Computed values

TaSe3(10-1)/AlSb(110) | r2SCAN+rVV10 | minimum atom–atom distance between film and substrate 2.46 angstrom | interface dipole 0.882 eV
Ag(110)/KLaS2(10-14), coincidence cell 3 | r2SCAN+rVV10 | minimum atom–atom distance between film and substrate 2.56 angstrom | interface dipole 1.29 eV
tetragonal MoO2(100)/Cu(111), coincidence cell 4 | r2SCAN+rVV10 | W_sep 0.954 J m⁻² | minimum atom–atom distance between film and substrate 1.98 angstrom | contact potential difference 1.42 eV
CaTe(100)/TiS3(001) | r2SCAN+rVV10 | W_sep 0.328 J m⁻² | minimum atom–atom distance between film and substrate 3.22 angstrom | interface dipole -0.165 eV
Mo0.75W0.25Se2 on GaS | r2SCAN+rVV10 with HSE06 band edges | conduction-band edge of Mo0.75W0.25Se2 above that of GaS -0.234 eV
β-Ga2O3/β-Al0.75Ga1.25O3 heterojunction, coherently strained to (001)-oriented β-AlIn0.25Ga0.75O3 | a dielectric-dependent hybrid + spin-orbit coupling (remark: this method failed a lab check: barrier for holes) | valence-band edge of β-Ga2O3 above that of β-Al0.75Ga1.25O3 0.0562 eV
TiSi2/CdSe(0001) interface | DFT (r2SCAN) | interface energy 0.719 J m⁻²
Ti3VC4 in Cmmm | DFT (r2SCAN) | shear modulus of elasticity 207 GPa | E 498 GPa
SnSe(010) (Cmcm)/InP(110), coincidence cell 2 | r2SCAN+rVV10 | W_sep 0.445 J m⁻² | minimum atom–atom distance between film and substrate 2.87 angstrom | interface dipole -0.420 eV
SrO(100)/MgTi2O5(110) | r2SCAN+rVV10 | W_sep 1.16 J m⁻² | minimum atom–atom distance between film and substrate 1.93 angstrom | interface dipole -2.39 eV
MgAg(100) contact to Sr3As4(110) | r2SCAN+rVV10 with HSE06 band edges (remark: this method failed a lab check: a barrier's change between two metals on one substrate) | E_c − E_F at the interface 0.414 eV | E_F − E_v at the interface 0.716 eV
TiAl3(112)/In2Ge2O7(110) | r2SCAN+rVV10 | minimum atom–atom distance between film and substrate 1.87 angstrom | interface dipole -0.496 eV
La2Pd2O5(100)/WSe2(0001) interface | r2SCAN+rVV10 with HSE06 band edges | valence-band edge of La2Pd2O5 above that of WSe2 -0.480 eV | conduction-band edge of La2Pd2O5 above that of WSe2 0.965 eV
TbAs(100)/Ti2O(10-10) | r2SCAN+rVV10 | W_sep 2.55 J m⁻² | minimum atom–atom distance between film and substrate 2.62 angstrom | contact potential difference 0.222 eV
ScSi(111)/SnSe2(0001) | r2SCAN+rVV10 (remark: this method failed a lab check: work of separation) | W_sep 1.91 J m⁻²
Fm-3m CaO(100) on F-43m BN(110) | r2SCAN+rVV10 with HSE06 band edges | valence-band edge of CaO above that of BN 2.60 eV | conduction-band edge of CaO above that of BN 2.12 eV
Al2NbTi3C2 in P3m1, no. 156 | DFT (r2SCAN) | B_0 157 GPa
NbGe2(10-10)/AlP(110) | r2SCAN+rVV10 (remark: this method failed a lab check: work of separation) | W_sep 1.68 J m⁻²
ScAl3(100)/GeF2(011) | r2SCAN+rVV10 (remark: this method failed a lab check: work of separation) | W_sep 1.30 J m⁻²
C2/c ZrMo2O8(001) on P4mm BaTiO3(110) | r2SCAN+rVV10 | W_sep 1.23 J m⁻² | minimum atom–atom distance between film and substrate 1.85 angstrom | interface dipole 0.918 eV
TiN(100)/SrMg2N2(0001) | r2SCAN+rVV10 (remark: this method failed a lab check: work of separation) | W_sep 1.40 J m⁻²
AlFeTc in I4mm, no. 107, (103) slab | DFT (r2SCAN) | surface energy per unit area 2.38 J m⁻²
Pm-3m YPd3(111) on R-3m Ba3P2O8(0001) | r2SCAN+rVV10 (remark: this method failed a lab check: work of separation) | W_sep 0.950 J m⁻²
Ag2SeO4(011)/BaSnO3(110) | r2SCAN+rVV10 | W_sep 1.44 J m⁻² | minimum atom–atom distance between film and substrate 2.28 angstrom | interface dipole -0.316 eV